Computed values

Task: estimate the r²SCAN+rVV10 result for a Pca2_1 ZrO2 (011) slab in vacuum (8 cation layers) (bulk P along [001], H2O surface density of 2 per 38 Å² on each of the two faces) (remark: not checked against measurements; it may have no barrier to the lower form; only metastable).
Answer: mean cation q_Bader (cation layer 7 from the +P face) 2.67 e and mean cation q_Bader (cation layer 8 from the +P face) 2.68 e

Task: estimate the r²SCAN+rVV10 result for a Pca2_1 Hf0.5Zr0.5O2 (011) slab in vacuum (8 cation layers) (polar axis along c, alternating Hf and Zr planes, 2 H2O adsorbed per 37 Å² surface cell on each side) (remark: not checked against measurements; it may have no barrier to the lower form; only metastable).
Answer: mean cation q_Bader (cation layer 7 from the +P face) 2.66 e and mean cation q_Bader (cation layer 8 from the +P face) 2.68 e

Q: What does r²SCAN+rVV10 give for a free-standing (101) film of 8 cation layers cut from polar orthorhombic (Pca21) HfO2 (polar axis c, at -3% biaxial strain, bare, faces named by its polarization as cut) (remark: not checked against measurements; the film left that phase as it relaxed, and what it became depends on the search)?
A: The mean cation q_Bader (cation layer 7 from the +P face) is 2.65 e and the mean cation q_Bader (cation layer 8 from the +P face) is 2.59 e.